First-principles data

We ran LDA on monoclinic Y₂InCu₃O₆ (C2/m) and found that its electron effective mass m* is 0.72 m_e.

We ran WC on rhombohedral CaCdSe₂ (R3̄m) and found that its electron effective mass m* is 0.13 m_e.

We ran BLYP+D3(BJ) on monoclinic Cd₄Zn₂Se₅Te (Cm) and found that its electron effective mass m* is 0.07 m_e.

When trigonal ordered ZnSe₀.₇₅Te₀.₂₅ (P3m1) is calculated with PBEsol+D3(BJ), the electron effective mass m* is 0.08 m_e.

We ran MS0 on orthorhombic HgMg₃SeTe₃ (Amm2) and found that its electron effective mass m* is 0.13 m_e.

We ran r2SCAN on orthorhombic Cd₃ZnTe₃S (Pmm2) and found that its electron effective mass m* is 0.11 m_e.

When triclinic Sn₅Pb₃O₁₂ (P1) is calculated with r2SCAN, the electron effective mass m* is 1.12 m_e.

We ran HISS on tetragonal CuHg₂GaS₄ (I4̄) and found that its electron effective mass m* is 0.15 m_e.

We ran r2SCAN+D3(BJ) on orthorhombic CuNCO (Cmcm) and found that its electron effective mass m* is 0.58 m_e.

When trigonal HgBe₇S₅Se₃ (P3m1) is calculated with PBEsol, the electron effective mass m* is 0.73 m_e.

When rhombohedral InGa₃AlAs₅ (R3m) is calculated with r2SCAN, the electron effective mass m* is 0.05 m_e.

When tetragonal ordered Na₀.₅Li₁.₅Te (P4̄m2) is calculated with r2SCAN (remark: doubtful), the electron effective mass m* is 0.39 m_e.

When triclinic SnZrSiGeO₇ (P1) is calculated with HSE03, the electron effective mass m* is 1.41 m_e.

We ran TASK on monoclinic SrSnSe₂ (Cm) and found that its electron effective mass m* is 0.21 m_e.

When tetragonal Ag₂ZnSiS₄ (I4̄) is calculated with HSE06, the electron effective mass m* is 0.23 m_e.

We ran r2SCAN on monoclinic Cs₂SnGeF₂Br₄ (Pm) and found that its electron effective mass m* is 0.63 m_e.

When tetragonal NaCu₂VSe₄ (P4̄2m) is calculated with HISS+SOC (remark: doubtful), the electron effective mass m* is 1.54 m_e.

We ran rVV10 on triclinic Cd₂HgS₂Se (P1) and found that its electron effective mass m* is 0.28 m_e.

We ran r2SCAN on monoclinic Cs₂RbK₃At₆ (Cm) and found that its electron effective mass m* is 0.29 m_e.

When Ba3MgCd2O6 (C2) is calculated with WC, the electron effective mass m* is 0.41 m_e.

When rhombohedral In₃Al₂PAs₄ (R3m) is calculated with r2SCAN, the electron effective mass m* is 0.07 m_e.

We ran r2SCAN on monoclinic SrSnTe₂ (Cm) and found that its electron effective mass m* is 0.38 m_e.

When Mg3Te2S (Cc) is calculated with LDA, the electron effective mass m* is 0.18 m_e.

We ran r2SCAN on SrSnTeO6 (P312) and found that its electron effective mass m* is 0.43 m_e.